Computed values

amorphous InGaZnO4, Zn atom (bonded to 4 O; 2.60 Å from the defect) at interstitial H (charge +1; as a hydroxyl; nearest metals Ga at 2.4 Å, Zn at 2.6 Å, Ga at 2.6 Å, Ga at 3.1 Å and Zn at 3.1 Å)
functional: DFT (r2SCAN)
remark: not checked against measurements; a learned potential made the glass; without the cell's charged background, about 0.2 eV higher per unit of positive charge; with the core hole its sign may differ
initial-state Zn 1s core-level shift (CLS) from the mean Zn binding energy in the defect-free film: 0.07 eV
change in the atom's initial-state Zn 1s binding energy on introducing the defect: 0.17 eV

a-InGaZnO (In:Ga:Zn = 1:1:4), Zn atom (with a share of the trapped electrons; neighbours O at 1.98, 2.03 and 2.03 Å; nearest metal Zn at 2.52 Å; 1.76 Å from the defect) at an O vacancy (charge 0; the missing O was bonded to 4 Zn; nearest metals Zn at 1.5 Å, Zn at 1.8 Å, Zn at 1.9 Å, Zn at 3.2 Å and Zn at 3.3 Å)
functional: DFT (r2SCAN)
remark: not checked against measurements; a learned potential made the glass; with the core hole its sign may differ
initial-state Zn 1s core-level shift (CLS) from the mean Zn binding energy in the defect-free film: 0.68 eV
change in the atom's initial-state Zn 1s binding energy on introducing the defect: 0.76 eV

amorphous In-Ga-Zn oxide (In:Ga:Zn = 4:2:3), Zn atom (bonded to 3 O and 1 H; to 4 O without the defect; 1.71 Å from the defect) at an O vacancy holding one H (charge +1; as H on metal; the missing O was bonded to 1 In, 1 Ga and 2 Zn; nearest metals Zn at 1.9 Å, Zn at 2.0 Å, Ga at 2.9 Å, Ga at 3.0 Å and In at 3.7 Å)
functional: DFT (r2SCAN)
remark: not checked against measurements; a learned potential made the glass; includes a lasting rearrangement of the glass; without the cell's charged background, about 0.2 eV higher per unit of positive charge; with the core hole its sign may differ
initial-state Zn 1s core-level shift (CLS) from the mean Zn binding energy in the defect-free film: 0.58 eV
change in the atom's initial-state Zn 1s binding energy on introducing the defect: 0.50 eV

a-InGaZnO (In:Ga:Zn = 1:3:6), Zn atom (bonded to 5 O; 3.69 Å from the defect) at an O vacancy holding two H (charge 0; as two H on metals; the missing O was bonded to 1 Ga and 3 Zn; nearest metals Ga at 1.9 Å, Zn at 2.0 Å, Zn at 2.0 Å, Zn at 2.3 Å and Ga at 3.4 Å)
functional: DFT (r2SCAN)
remark: not checked against measurements; a learned potential made the glass; with the core hole its sign may differ
initial-state Zn 1s core-level shift (CLS) from the mean Zn binding energy in the defect-free film: -0.55 eV
change in the atom's initial-state Zn 1s binding energy on introducing the defect: -0.02 eV

a-InGaZnO (In:Ga:Zn = 1:1:2), Zn atom (bonded to 4 O; 3.29 Å from the defect) at an O vacancy holding two H (charge 0; as two H on metals; the missing O was bonded to 2 In and 2 Zn; nearest metals Zn at 2.1 Å, Zn at 2.2 Å, In at 2.2 Å, In at 2.5 Å and Zn at 3.5 Å)
functional: DFT (r2SCAN)
remark: not checked against measurements; a learned potential made the glass; with the core hole its sign may differ
initial-state Zn 1s core-level shift (CLS) from the mean Zn binding energy in the defect-free film: 0.19 eV
change in the atom's initial-state Zn 1s binding energy on introducing the defect: -0.10 eV